Computed values

formula & system & method & remark & energy relative to the antipolar Pbca film [meV per formula unit] \\
\hline
tetragonal (P42/nmc) ZrO2:Ga with Ga at a cation-site fraction of 6.25% and compensating V_O at an O-site fraction of 1.56% & coherent with the (111) plane of the polar phase at -2% biaxial strain, in its own most stable orientation, one SQS supercell (Zr30Ga2O63) & PBEsol & the same calculation in r2SCAN+rVV10 missed its lab check & -30.0 \\
tetragonal (P42/nmc) ZrO2 with Gd on 12.5% of the cation sites and compensating vacancies on 3.12% of the O sites & clamped to the polar phase's (111) plane at -2% biaxial strain, in its own lowest orientation, one quasi-random Zr28Gd4O62 cell & r²SCAN+rVV10 & this method missed its lab check & -49.9 \\